r2SCAN+D3(BJ)-ATM predicts that the (111) surface plane of Rb2PdF6 in Fm-3m (14.8 Å thick layer) has a valence band maximum below the vacuum level of 7.39 eV.
r²SCAN predicts that In5GaN2As4 in Cm has a unit cell dimension a of 20.86 angstrom, a b-axis lattice constant of 3.970 angstrom, a unit cell dimension c of 7.013 angstrom, a mass density of 5.893 g/cm³, an average nearest-neighbor distance of 2.329 angstrom and a cell angle beta (conventional cell) of 109.4 deg.
PBEsol predicts that the point defect Ga_Hg (2-fold site) in Hg2OCl in P-1 (1 out of 16) has a substitutional energy of -1.20 eV.
LDA gives Cs3Ag3As2 in R-3m a formation energy of -0.36 eV atom⁻¹.
r2SCAN+SOC predicts that the (101) surface of Pt4GaSn in P4/mmm (13.7 Å film) (remark: doubtful: it includes the strain energy of another functional's geometry) has a surface energy of 1.23 J/m^2.
SOGGA predicts that inverse trirutile WV2O6 (remark: doubtful: it includes the strain energy of another functional's geometry) has a formation energy of -2.25 eV atom⁻¹.
PBEsol gives the point defect Sc_Ta (next to 12 Co, 3 Ta and 1 W) in ordered TaW0.5Mo0.5Co4 in P3m1 (1 out of 6) a substitutional energy of 0.20 eV.
SG4 gives the point defect Pb_Ge in TaGe2 in P3212 (1 out of 18) (remark: doubtful: the average over energy may be far from the value at the Fermi level itself, and can even change the other way) an average DOS within approximately ±0.4 eV of the Fermi level of 0.325 states/eV per atom.
r²SCAN predicts that a (101) surface slab of Mg3RhAg2 (~9 Å thick, indexed on the ordered crystal's axes, outermost Ag replaced by Cd) has a vacuum work function of 3.63 eV.
r²SCAN gives the point defect In_Pb (6-fold site) in Rh3Pb2S2 in R-3m (1 out of 8) a unit cell dimension a of 5.732 angstrom, a unit cell dimension c of 13.92 angstrom, a mean dopant-site bond length (CN = 6) of 2.810 angstrom and a per-atom volume change ΔV/V0 of -0.771 %.
HSE06 predicts that a neutral Bi vacancy in K2NaBi in P63/mmc (32-atom cell, from the pure elements) (remark: doubtful: it includes the strain energy of another functional's geometry) has a formation enthalpy of 2.61 eV.
PBEsol predicts that the (11-20) surface plane of YFeGe2 in R-3m (4.0 Å thick layer) (remark: not the ground state) has a magnetization M of 0.59 Bohr magnetons per atom.